| Formula | Space group | System | Functional | Principal ¹³C hyperfine value (smallest in size) [MHz] | Principal ¹³C hyperfine value (middle in size) [MHz] | Principal ¹³C hyperfine value (largest in size) [MHz] | Core-polarization part of the isotropic ¹³C hyperfine coupling [MHz] |
|---|---|---|---|---|---|---|---|
| diamond (carbon) | - | titanium substitutional, charge -1, spin 1/2, about D2d symmetry, nucleus: C with 4 C at 1.53 to 1.55 Å, 4.37 Å from the atom with the most spin, mean of 8 alike | HSE06 | 2.50 | 2.57 | 3.23 | 0.04 |
| 4H-carborundum | #186 | substitutional cobalt on the silicon site, 4H polytype, charge -2, spin 3/2, on the hexagonal site of Si, about C3v symmetry, nucleus: C with 3 Si at 1.82 Å and 1 Co at 2.03 Å, 2.03 Å from the atom with the most spin | HSE06 | -1.07 | -1.07 | 3.98 | -0.52 |